Calculations on the reaction AlH2(CH3CH(CH3)O)* → AlH(CH3CH(CH3)O)* + H* on Al-terminated γ-TiAl(110) with rev-vdW-DF2 (remark: this method puts whole depositions too far uphill) yield a reaction energy (each species adsorbed separately) of -0.46 eV. Calculations on the reaction O-H* + Ru(cymene)(chd) → O-Ru(chd)(cymene·H)* (Ru(cymene)(chd) = (1,3-cyclohexadiene)(p-cymene)ruthenium) on methylated amorphous SiO<sub>2</sub> as a model for SiOCH, with 2.8 Si–CH<sub>3</sub> nm⁻² and 1.4 OH nm⁻² (lateral cell area: 1.45 nm²) with ωB97M-V//r2SCAN+rVV10 (remark: not checked against measurements; one patch of a glass that a learned potential made; the slab may have a lower form) yield a reaction energy (from the separated reactants to the adsorbed products) of -0.24 eV. Calculations on cyclo[CH(SiH)CHCHCHCH](ads) → cyclo[CH(Si)CHCHCHCH](ads) + H(ads) on the mixed Ru/Si-terminated (110) surface of CsCl-structured RuSi with RPBE//rev-vdW-DF2 (remark: not checked against measurements) yield a reaction energy (each species adsorbed separately) of 0.46 eV. Calculations on the detachment of trimethylenemethane from Ru(tmm)(CO)<sub>2</sub> to form Ru(CO)<sub>2</sub> on Ru(0001) (reactant and both products adsorbed) (tmm: trimethylenemethane) with rev-vdW-DF2 (remark: this method puts whole depositions too far uphill) yield a reaction energy (each species adsorbed separately) of -0.47 eV. Calculations on the reaction (Cp)* → cyclo[CCHCHCHCH]* + H* on Ni/Si-terminated NiSi(111) precovered with 13.0 Si per nm² (simulation cell of 1.16 nm² in the surface plane) with rev-vdW-DF2 (remark: not checked against measurements) yield a reaction energy (each species adsorbed separately) of -0.13 eV. Calculations on the reaction CH3CCH3* → CH3CCH2* + H* on Si/Ti-terminated C54-TiSi2(131) (axes a < b < c) with RPBE//rev-vdW-DF2 (remark: not checked against measurements) yield a reaction energy (each species adsorbed separately) of 0.22 eV. With ωB97M-V//r2SCAN+rVV10, we obtain for the reaction OH* + benzotriazole → C6H4N3* + H2O on amorphous HfO<sub>2</sub> surface with an OH density of 6.7 nm⁻² (lateral cell area: 1.19 nm²) (remark: not checked against measurements; one patch of a glass that a learned potential made) a reaction energy (from the separated reactants to the separated products, with the surface annealed) of -0.30 eV. With r2SCAN+rVV10, we obtain for the etch step (*C)3SiH + F(g) → (*C)3Si• + HF(g) (F• taking H) on H-terminated 4H-SiC(0001) (one H per surface Si atom) (periodic slab with a lateral area of 0.98 nm²) (remark: not checked against measurements; on the hexagonally stacked one of this polytype's two terraces) a reaction energy (from the separated reactants to the separated products) of -2.04 eV, a reaction energy (from the separated reactants to the adsorbed products, before desorption) of -2.25 eV and a desorption energy of the gaseous product of 0.21 eV. With optB88-vdW//rev-vdW-DF2, we obtain for the reaction HCl* + O* → OH* + Cl* on Si-terminated MnP-type RhSi(011) (axes b < a < c) (remark: not checked against measurements) a reaction energy (each species adsorbed separately) of -2.37 eV. With optB88-vdW//r2SCAN+rVV10, we obtain for the reaction Hf(MeCp)2Me2 → Hf(MeCp)Me2* + MeCp* (Hf(MeCp)2Me2 = dimethylbis(methylcyclopentadienyl)hafnium) on Pt(111) (clean surface) (lateral cell area: 1.07 nm²) (remark: not checked against measurements; its electronic state is in doubt) a reaction energy (from the separated reactants to the adsorbed products, with the surface annealed) of -3.18 eV. Calculations on the reaction Pt(CH3C(O)CHC(CH2)O)(acac)* → Pt(acac)* + CH3C(O)CHC(CH2)O* on Si-terminated PtSi(011) (axes b < a < c) (acac: acetylacetonate) with RPBE//rev-vdW-DF2 (remark: this method puts whole depositions too far uphill) yield a reaction energy (each species adsorbed separately) of -0.55 eV. With RPBE//r2SCAN+rVV10, we obtain for the etch step *MoF3 + *F → MoF4(g) (the Mo is an adatom, and takes F from the terrace) on Mo(110) with a terrace F density of 8.0 per nm² (lateral cell area of 1.12 nm²) (remark: not checked against measurements; the open-shell product is less sure) a reaction energy (to the separated products) of 1.67 eV and a desorption energy of the gaseous product of 1.99 eV.